DFT results

[r2SCAN] MnHfN2 (manganese hafnium nitride) in P3m1, no. 156: formation energy = -1.33 eV atom⁻¹
[PBEsol+DMFT at 600 K] YNb2O6 (yttrium niobium oxide) in Pnma, no. 62, double counting: following, bands: pbesol, kelvin: 600: magnetic-ion PDOS normalized to the total DOS at the poorer DMFT gap edge (0 when the gap is absent or determined by a wide band) = 0.00 %
[r2SCAN] Fe2Co2Ge in R-3m: mass density = 8.63 g/cc, energy relative to competing phases = 54 meV/atom, energy of cohesion = 4.66 eV atom⁻¹, DOS at E_F = 0.44 per eV per atom
[r2SCAN] Cu-Be compound Cu3Be in Fm-3m, no. 225: magnetic moment = 0.00 Bohr magnetons per atom
[r2SCAN] ZrFe4P2 (zirconium iron phosphide) in P4_2/mnm, no. 136: self-consistent r2SCAN anisotropy field = 2.3 T, hardness parameter κ from self-consistent r2SCAN calculations = 0.97, theoretical limit of the maximum energy product (self-consistent r2SCAN) = 297 kJ/m³, magnetisation μ_0M computed with the r²SCAN functional = 1.22 T
[r2SCAN] Mg2IrO4 (magnesium iridium oxide) in Imma, no. 74, NSP calculation: V/N = 11.0 Å³/atom
[r2SCAN] lanthanum yttrium oxide in Ibca, no. 73: V/N = 16.6 Å³/atom
[r2SCAN+rVV10] YCu5S4 (yttrium copper sulfide) in P2_1/c, no. 14: mass density = 5.36 g/cc, energy relative to competing phases = 49 meV/atom, energy of cohesion = 4.47 eV atom⁻¹
[r2SCAN] Li3Mn2N6YZr2 in Cm, no. 8: largest atom-resolved magnetic moment = 3.50 Bohr magnetons, μ_0M = 0.00 T, min(E_non-FM) − E_FM = -329 meV per magnetic atom
[r2SCAN+rVV10] Cs2FeVSe4 (cesium iron vanadium selenide) in P4_222, no. 93 (remark: the magnetic order is undecided): largest atom-resolved magnetic moment = 3.25 Bohr magnetons, μ_0M = 0.00 T, min(E_non-FM) − E_FM = -1 meV per magnetic atom
[r2SCAN] BaMg3O4 (barium magnesium oxide) in Pmn2_1, no. 31: V/N = 12.6 Å³/atom
[r2SCAN] NiGa2ZrN4 in P3m1: formation energy = -0.78 eV atom⁻¹